First-principles data

rSCAN gives N5 Ti4 W1 in Immm, #71 a theoretical VBM–CBM gap of 0.0 eV.
BLYP predicts that Nb1 Si4 W1 in C2/m, #12 has a theoretical VBM–CBM gap of 0.0 eV.
PBEsol gives Mo4 Ta1 Ti1 W2 in P4/mmm, #123 (ε_biax = +2.25% in the (001) plane) a strain perpendicular to the (001) plane of -1.509 %.
Experiment gives unstrained N1 Zr1 (phase not stated) a band gap of 0 eV (metallic, no gap). PBE predicts that N1 Zr1 in Fm-3m, #225 (at the lattice parameters of TiN) has a theoretical VBM–CBM gap of 0.0 eV.
PET-MAD-S 1.6 (machine-learned potential) gives LiInSe2 in P3m1 (remark: without LO-TO splitting) a highest Γ-point phonon frequency of 388 cm-1.
PBE gives Ir1 Mo3 O8 in R-3, #148 (ε_biax = -1.6% in the (0001) plane) a strain perpendicular to the (0001) plane of 1.187 %.
LDA gives SnSi2Ge3 in I-4m2 an enthalpy of formation of 0.1 eV atom⁻¹.
PBE predicts that Fe1 Ni7 Pt6 in P4/mmm, #123 (at the lattice parameters of Mn6FeNi7) has a total magnetic moment per atom of 0.3 μB/atom.
PBEsol predicts that In1 Ni2 Sb1 in P21, #4 (external pressure of 6 GPa) has a distance from Sb to its farthest first-shell neighbor of 2.705 Å and a ΔV/V0 of -5.553 %.
r2SCAN predicts that monoclinic BaBiO3 in C2/m (+1% uniaxial strain along [010], other dimensions held) has a theoretical lowest direct band-gap energy E_dir of 1.281 eV.
PBE gives Cu1 Ga1 O8 W2 in P2, #3 (-3% uniaxial strain parallel to [100]) an atomic volume of 11 Å3/atom.
PBEsol predicts that Ge1 Pb1 V6 in P-6m2, #187 has a density of states within about 0.2 eV of the Fermi energy of 1.268 states/eV per atom.